Computed values

## WSe2 (space group P63/mmc), on the lattice of WS2
PBE+D3(BJ) results
mean electron mass: 0.32 m_e

## Pb₂SnHfO₆ (space group R3m, #160)
SCAN results
mean electron mass: 0.35 m_e

## BaNCTeCl (space group P2₁/m, #11), (100) biaxial strain, ε = +1.2%
PW91 results
mean electron mass: 1.49 m_e

## Mo₂SSe₃, 2D form, -1.6% in-plane biaxial strain
PBEsol results
remark: doubtful
mean electron mass: 0.84 m_e